CoGe$_3$Pd$_2$Ti$_3$ [#38] / PET-OMat-S (machine-learned potential) / shear modulus (Hill average) 62.83 GPa / Young's modulus (Hill average) 165.3 GPa
N$_4$NbO$_4$Ta$_3$ [#1] / LAK (remark: doubtful) / hole mass (harmonic mean over directions) 1.278 m_e
BS$_3$Tl [#14], (010) surface, 5.9 Å thick film / DFT-r2SCAN / surface energy 0.09 J/m²
Mo$_2$SSe$_4$Te$_3$W$_2$ [#6] / r2SCAN+D3(BJ) / mean electron effective mass 0.63 electron masses
B2 MnNi, (110) surface, 8.1 Å thick film / DFT-PBEsol / net magnetic moment 2.16 μB per atom
MgZnO2 [Cm], (010) surface, 6.6 Å film / HSE06@PBE / theoretical band gap 3.81 eV [experiment: Mg0.5Zn0.5O (alloy): band gap 4.5 eV (film, metastable solid solution)]
monoclinic Cu$_2$S$_3$Sn, (010) surface, 5.7 Å thick film / DFT-HSE06 / theoretical band gap 0.77 eV
KO$_3$Ta [#221] / DFT-PBE / lattice constant a 4.024 Å [experiment: a = 3.989 Å (single crystal)]